Computed values

Crystal  Functional  Remark  Thermochemical threshold Eth(0 K) [eV]
SiHClBr⁺ formation from gas-phase SiH2ClBr (e⁻ + SiH2ClBr → SiHClBr⁺ + H + 2e⁻)  r2SCAN-D4//ωB97X-D3(BJ)  not checked against measurements  11.46
the gas-phase dissociative electron attachment e⁻ + Mo(EtCp) → Mo⁻ + EtCp  r2SCAN-D4//ωB97X-D3(BJ)  not checked against measurements  1.67
reaction Cr(PF3)(g) + e⁻ → Cr⁺(g) + PF3⁻(g) + e⁻  r2SCAN-D4//ωB97X-D3(BJ)  not checked against measurements  7.74
gas-phase dissociative electron attachment e⁻ + CoMe(CO)3 → CoMe(CO)2⁻ + CO  r2SCAN-D4//ωB97X-D3(BJ)  not checked against measurements; the double hybrid and the other functionals disagree; a ground state's spin is unsure  -0.06